compound, symmetry, system, theory, remark, result
YRh3Cu2, P6/mmm, "neutral Y vacancy, 36-atom cell, from the pure elements", HSE, doubtful: it includes the strain energy of another functional's geometry, formation energy 5.70 eV
Au1 Bi5 Ca8, I-4, "Bi_i^{×} center, 28-atom supercell", GGA-PBEsol, -, largest shift of a host atom 2.799 Å
In1 Mn1 S3 Ti1, Cmcm, -, MGGAC, not the ground state; doubtful, density of states within about 0.4 eV of the Fermi level 0.332 states/eV per atom; spin polarisation near the Fermi level -75.57 %; largest spin moment on one atom 4.151 μB
Ge8 S3 Te5, Cm, -, HSE, -, calculated widest gap near the Fermi level 0.816 eV; calculated gap between filled and empty levels 0.816 eV
(110) Br4 Cl2 Re1 Tl2 surface, C2/m, d_slab = 5.7 Å, GGA-PBEsol, not the ground state, magnetic moment 0.33 μB/atom
(100) C1 Si2 Sn1 surface, Fmm2, d_slab = 12.8 Å, r²SCAN+SOC, doubtful: it includes the strain energy of another functional's geometry, surface energy 1.03 J/m2
(110) C1 N3 Zr4 surface, P4/mmm, d_slab = 11.5 Å, GGA-PBEsol, -, work function 2.59 eV
Sb2 Se1 Te2, P2/m, -, r²SCAN+D3(BJ), -, formation energy -0.16 eV/atom
(11-20) Al1 Cu1 Zr1 surface, P-6m2, d_slab = 8.4 Å, WC, -, density of states within about 0.4 eV of the Fermi level 0.861 states/eV per atom
Ag2 In1 Rh1, P4/mmm, "V_Ag^{×} center, 32-atom supercell, elemental reference states", r²SCAN, -, formation energy 0.72 eV
(010) Cd2 Hg1 Se1 Te2 surface, Cm, d_slab = 6.8 Å, N12-SX, -, calculated band gap 1.92 eV
WFeCo2, P4/mmm, "Mo substituting for W, 1 in 8", r²SCAN, -, substitution energy 0.17 eV